Simulation summary

Compound	Space group	Method	Remark	E_form [eV atom⁻¹]	experiment
hexagonal ZrHfSbAs	#187	PBEsol	-	-0.95	-
rhombohedral VLiSe2	#160	r2SCAN+rVV10	doubtful: it includes the strain energy of another functional's geometry	-1.05	-
γ2-Al8Mn5	-	WC	doubtful: it includes the strain energy of another functional's geometry	-0.13	formation enthalpy = -40.8 kcal/mol (298 K)
orthorhombic TiSiC2	#26	SCAN	doubtful: it includes the strain energy of another functional's geometry	-0.25	-
Ti4SnPN2	P-6m2	PBEsol	-	-1.41	-
TaWMo	I4mm	HSE06	doubtful: it includes the strain energy of another functional's geometry	-0.17	-
Ag7Cu2	R-3	vdW-DF2	doubtful: it includes the strain energy of another functional's geometry	0.18	-
hexagonal Mn6BSiGe	#174	PBEsol	-	-0.30	-
Ti2SnN	R3m	LDA	doubtful: it includes the strain energy of another functional's geometry	-1.35	-
trigonal NiAl8MoTi2	#156	PBEsol	-	-0.28	-
rhombohedral NiFe3Mn	#160	PET-OMat-S (machine-learned potential)	-	0.06	-
Nb3Al2C	P4132	HSE06	doubtful: it includes the strain energy of another functional's geometry	-0.62	-
monoclinic PbZn2Pt6Sb3	#6	r2SCAN	-	-0.43	-
orthorhombic Pt3Pd3FeCr	#38	MACE-MPA-0 (machine-learned potential)	-	-0.18	-
orthorhombic ordered Cd0.5Zn0.5O	#33	r2SCAN+D3(BJ)-ATM	-	-1.41	-
monoclinic Ir2Cu2Ag2Ni	#8	HSE06	-	0.41	-
monoclinic In4Nb3Hf5	#8	r2SCAN	-	-0.14	-
orthorhombic ZrAg3KSe2S2	#35	HSE06	-	-0.92	-
tetragonal Pd2La2Ge	#127	PBEsol	-	-0.80	-
triclinic Sn2PtPdS8	#2	rev-vdW-DF2	-	-0.48	-
Au5Sn	R32	MACE-MPA-0 (machine-learned potential)	-	-0.03	formation enthalpy = -34.8 kJ/mol (ζ′, hcp)
orthorhombic Pt2TaHfSi2	#31	PET-OMAD-S (machine-learned potential)	-	-0.97	-
orthorhombic Cd2MgS3	#36	PBEsol	-	-0.91	-
orthorhombic Al2In4B2Sb7As	#44	r2SCAN	-	0.09	-
monoclinic In3Al3Ga4P4Sb6	#8	r2SCAN	-	-0.30	-
orthorhombic Ta5Si	#65	r2SCAN	-	-0.15	Ta5Si (phase not stated): formation enthalpy = -135 kJ/mol, or -0.234 eV/atom (298 K)
orthorhombic HfZnO3	#62	PBEsol	-	-2.69	-
monoclinic SnTaSe4	#12	vdW-DF-C09	doubtful: it includes the strain energy of another functional's geometry	-0.56	-
rhombohedral Zn4CdS2Te3	#160	PBEsol	-	-0.50	-
orthorhombic IrBaO2	#63	mBEEF	doubtful: it includes the strain energy of another functional's geometry	-1.70	-
tetragonal IrFe7	#139	HSE06	doubtful: it includes the strain energy of another functional's geometry	-0.14	-
orthorhombic CaSr2Ba3	#65	PET-OMAD-S (machine-learned potential)	-	0.02	-